Task: estimate the r²SCAN+rVV10 with HSE06 band edges result for a Se (101̄0) [P3₁21]/Si₂N₂O (110) [Cmc2₁] stack, fit 3.
Answer: VBO (Se relative to Si₂N₂O) 1.31 eV and CBO (Se relative to Si₂N₂O) -3.77 eV

Q: What does r²SCAN+rVV10 with HSE06 band edges give for a CdSe (100) [F4̄3m]/OsAs₂ (101) [Pnnm] stack?
A: The VBO (CdSe relative to OsAs₂) is -0.757 eV and the CBO (CdSe relative to OsAs₂) is -0.621 eV.

Task: estimate the r²SCAN+rVV10 with HSE06 band edges result for a TiO₂ (110) [P4₂/mnm]/GeO₂ (100) [P4₂/mnm] stack, fit 3.
Answer: VBO (TiO₂ relative to GeO₂) 0.654 eV and CBO (TiO₂ relative to GeO₂) 0.279 eV

Task: estimate the r²SCAN+rVV10 with HSE06 band edges result for a MgGeP₂ (001) [I4̄2d]/InGaO₃ (112̄0) [P6₃/mmc] stack, fit 2.
Answer: VBO (MgGeP₂ relative to InGaO₃) 2.23 eV and CBO (MgGeP₂ relative to InGaO₃) 1.02 eV

Task: estimate the r²SCAN+rVV10 with HSE06 band edges result for a ZnP₂ (001) [P4₃2₁2]/Rb₂SnCl₆ (100) [Fm3̄m] stack.
Answer: VBO (ZnP₂ relative to Rb₂SnCl₆) 2.63 eV and CBO (ZnP₂ relative to Rb₂SnCl₆) 0.978 eV

Task: estimate the r²SCAN+rVV10 with HSE06 band edges result for Pca21 ZrO2(110) on Pm-3m K3AuO(110).
Answer: VBO (ZrO₂ relative to K₃AuO) -0.713 eV and CBO (ZrO₂ relative to K₃AuO) 3.38 eV

Q: What does r²SCAN+rVV10 with HSE06 band edges give for a SnF₃ (100) [Fm3̄m]/YNiBi (100) [F4̄3m] stack?
A: The VBO (SnF₃ relative to YNiBi) is -3.39 eV and the CBO (SnF₃ relative to YNiBi) is 0.366 eV.

Q: What does r²SCAN+rVV10 with HSE06 band edges give for a KPrO₂ (101̄4) [R3̄m]/CaTiO₃ (010) [Pnma] stack, fit 2 (remark: 4f levels left out)?
A: The VBO (KPrO₂ relative to CaTiO₃) is -0.373 eV and the CBO (KPrO₂ relative to CaTiO₃) is 0.725 eV.

Task: estimate the r²SCAN+rVV10 with HSE06 band edges result for R-3 ZnPdF6(01-12) on F-43m ZnS(110).
Answer: VBO (ZnPdF₆ relative to ZnS) -2.73 eV and CBO (ZnPdF₆ relative to ZnS) -2.23 eV

Q: What does r²SCAN+rVV10 with HSE06 band edges give for a ZnS (110) [F4̄3m]/GdScO₃ (100) [Pnma] stack (remark: 4f levels left out)?
A: The VBO (ZnS relative to GdScO₃) is 1.61 eV and the CBO (ZnS relative to GdScO₃) is -1.26 eV.

Task: estimate the r²SCAN+rVV10 with HSE06 band edges result for Pbcn Rh2O3(001) on Ia-3 Sc2O3(110).
Answer: VBO (Rh₂O₃ relative to Sc₂O₃) 1.14 eV and CBO (Rh₂O₃ relative to Sc₂O₃) -1.99 eV

Q: What does r²SCAN+rVV10 with HSE06 band edges give for P63/m Ba4Ta2O9(0001) on F-43m AlSb(110)?
A: The VBO (Ba₄Ta₂O₉ relative to AlSb) is -1.59 eV and the CBO (Ba₄Ta₂O₉ relative to AlSb) is 2.46 eV.

Task: estimate the r²SCAN+rVV10 with HSE06 band edges result for an AlSb (110) [F4̄3m]/CsH (100) [Fm3̄m] stack.
Answer: VBO (AlSb relative to CsH) -0.560 eV and CBO (AlSb relative to CsH) -2.23 eV

Task: estimate the r²SCAN+rVV10 with HSE06 band edges result for a SrS₂ (001) [I4/mcm]/SrCuAs (101̄0) [P6₃/mmc] stack, fit 2.
Answer: VBO (SrS₂ relative to SrCuAs) -1.69 eV and CBO (SrS₂ relative to SrCuAs) 0.163 eV

Task: estimate the r²SCAN+rVV10 with HSE06 band edges result for a WO₃ (001) [P4/nmm]/Sr₃BiN (100) [Pm3̄m] stack.
Answer: VBO (WO₃ relative to Sr₃BiN) -1.82 eV and CBO (WO₃ relative to Sr₃BiN) -0.876 eV

Q: What does r²SCAN+rVV10 with HSE06 band edges give for a Nb₂O₅ (001) [C2/c]/Te₃SeO₈ (001) [P1̄] stack?
A: The VBO (Nb₂O₅ relative to Te₃SeO₈) is -0.512 eV and the CBO (Nb₂O₅ relative to Te₃SeO₈) is -0.322 eV.